{"formula": "ZrSnHf2Si2O12", "sg": "C2", "xc": "r²SCAN", "remark": "doubtful: it includes the strain energy of another functional's geometry", "alloy formation enthalpy from the P2 parent compounds SnHfSiO6 and ZrHfSiO6 [meV per atom]": -1.007}